Calculated properties

- (100) silicon with a 2×1 dimer reconstruction and every dimer atom singly H-terminated, etch step (*O)2(*SiH)SiF + HF(g) → (*O)(*SiH)SiF2 + *OH (HF breaking the Si-O back bond; O inserted in two of its back bonds), 1.18 nm² cell: transition-state theory on HSE06-D3(BJ)//r2SCAN+rVV10 (remark: r2SCAN+rVV10 missed its lab check on barriers) log10 of the rate of crossing the barrier in s⁻¹ (from the gas at 1 Torr, per free site, 25 °C) -7.8, log10 of the rate of crossing the barrier in s⁻¹ (from the gas at 1 Torr, per free site, 250 °C) -3.4, log10 of the rate of crossing the barrier in s⁻¹ (from the gas at 1 Torr, per free site, 600 °C) -1.0, log10 of the rate constant of crossing the barrier in s⁻¹ (from the adsorbed state, 25 °C) -3.6, log10 of the rate constant of crossing the barrier in s⁻¹ (from the adsorbed state, 250 °C) 3.0, log10 of the rate constant of crossing the barrier in s⁻¹ (from the adsorbed state, 600 °C) 6.5